First-principles data

| Formula | Space group | Theory | Result |
|---|---|---|---|
| palladium ditelluride | Pnma | r²SCAN | lattice constant a 14.14 Å; lattice constant b 4.076 Å; lattice constant c 5.280 Å |
| Au2I4KTl | I222 | HSE | lattice constant a 8.557 Å; lattice constant b 8.646 Å; lattice constant c 9.077 Å; density 5.663 g/cm³; mean distance to the nearest neighbour 2.829 Å; mean distance from Tl to its 14 nearest neighbours 4.144 Å |